Simulation summary

Mo4N3 (space group Imm2) by r2SCAN -> crystal density 9.31 g/cm³, E_hull (compound itself excluded from the hull) 4 meV/atom, energy of cohesion 5.73 eV atom⁻¹, total DOS at the Fermi energy 0.41 per eV per atom
Mg2Ge3O8 (space group P6_3mc) by HSE06 -> theoretical minimum direct band gap 4.89 eV, theoretical energy gap including spin-orbit interaction 4.84 eV, crystal density 4.92 g/cm³, E_hull (compound itself excluded from the hull) 49 meV/atom
Pt2KS3 (space group R-3m), temperature: 300, mass of: K, mass: 7.0 by Boltzmann equation in the hybrid HSE06, with K's mass set to 7 -> HSE06 Boltzmann-transport mean phonon thermal conductivity at 300 K with mass substitution on one element 8.04 W/mK, phonon thermal conductivity κ_ph in the best heat-conducting direction at 300 K from HSE06 Boltzmann transport, with the mass of one atomic species altered 11.67 W/mK, smallest eigenvalue of κ_lat (HSE06, phonon BTE, T = 300 K, one element's mass altered) 0.77 W/mK, HSE06 BTE anisotropy factor of κ_lat (max/min over directions) at T = 300 K with the mass of one atomic species changed 15.25, mean lattice thermal conductivity κ_l at 300 K from HSE06 Boltzmann transport, with all elements monoisotopic and one assigned a different mass 8.08 W/mK, mean frequency-normalised phonon broadening at 300 K from HSE06 Boltzmann transport with one element's atomic mass artificially changed 1.80 %
Ni (space group Fm-3m) by revTPSS -> formation energy 0.00 eV atom⁻¹
GaCu2Ca2 (space group Immm) by r2SCAN -> theoretical bandgap energy 0.00 eV
La4SiO2 (space group Cmcm) by r2SCAN -> crystal density 6.44 g/cm³, E_hull (compound itself excluded from the hull) 58 meV/atom, energy of cohesion 5.68 eV atom⁻¹, total DOS at the Fermi energy 0.38 per eV per atom
Ti2SiAs3 (space group P-4m2) by r2SCAN -> formation energy -0.67 eV atom⁻¹
Au2GeO3 (space group P2_12_12_1) by HSE06 -> magnetic moment per atom 0.00 Bohr magnetons per atom
Cu2Ti3V(PO4)6 (space group P1) by r²SCAN+U -> theoretical bandgap energy 0.00 eV
Sc3GeS2 (space group Immm), temperature: 300 by self-consistent phonons (a learned potential corrected by r²SCAN, on DFT's structure as the potential relaxed it when warm) -> minimum static SCPH frequency in the supercell at 300 K with a machine-learned potential corrected to r2SCAN 51 cm-1, static frequency of the softest cell-doubling mode at 300 K (SCPH, r2SCAN-corrected potential) 84 cm-1, static frequency of the lowest-lying zone-centre optic mode at 300 K by SCPH with an interatomic potential corrected to the r2SCAN level 134 cm-1, degree of anharmonicity at 300 K with zero-point vibrations included (SCPH, ML potential corrected to r2SCAN) 0.19, SCPH atomic volume at 300 K using an r2SCAN-corrected potential 19.08 Å³/atom, F_vib(300 K, SCPH, r2SCAN-corrected MLIP) 1.8 meV/atom
Bi5MnNd3 (space group P6_3/mcm) by PBEsol (remark: 4f levels left out) -> theoretical bandgap energy 0.00 eV
Tl3SiTe3 (space group P-1) by r²SCAN+rVV10 -> volume per atom 33.3 Å³/atom